Calculations on SrPtS2O (Cmcm) with HISS+SOC yield a theoretical minimum direct band gap of 2.045 eV.
Calculations on ordered Hf0.75Zr0.25S2 (R-3m) (under uniaxial strain of +1.2% in the [1-100] direction) with r2SCAN+D3(BJ) yield a harmonic mean of the directional hole effective masses of 0.796 m₀, an energy relative to the unstrained structure of 1.355 meV per atom and a longitudinal stress in uniaxial tension (+) or compression (−) of 1.663 GPa.